GW (G0W0 from r²SCAN) predicts that Ga₄SrBaO₈ (Imm2, No. 44) has a computed minimum direct band gap of 5.86 eV, a VBM quasiparticle weight Z of 0.78, a QP weight at the CBM of 0.85, a computed fundamental gap including spin–orbit effects of 5.86 eV and a computed direct band gap with SOC of 5.86 eV.